First-principles data

Calculations on a free-standing (112) film of 8 cation layers cut from tetragonal (P42/nmc) HfO2 (indexed on a 3.6 × 3.6 × 5.2 Å cell, at -1.5% biaxial strain, bare) with one-shot HSE06 on r2SCAN+rVV10 orbitals and geometries (remark: not checked against measurements) yield an E_bulk(parent crystal, same strain) − E_bulk(monoclinic P21/c, unstrained) of 171.3 meV per cation.

Calculations on a slab model of the orthorhombic Pbcn Hf₀.₅Zr₀.₅O₂ (100) surface (free-standing, 6 cation layers) (Miller indices referred to a 4.9 × 5.7 × 5.2 Å cell, alternating Hf and Zr planes, under -3% biaxial strain, clean surfaces) with HSE06 on r2SCAN+rVV10 geometries (remark: not checked against measurements) yield an E_bulk(parent crystal, same strain) − E_bulk(monoclinic P21/c, unstrained) of 131.6 meV per cation.

With r2SCAN on r2SCAN+rVV10 geometries, we obtain for a (111) slab in vacuum with 5 cation layers cleaved from bulk cubic ZrO₂ (space group P4̄3m) (at -1.5% biaxial strain, bare, held to its symmetry) (remark: not checked against measurements) an E_bulk(parent crystal, same strain) − E_bulk(monoclinic P21/c, unstrained) of 128.2 meV per cation.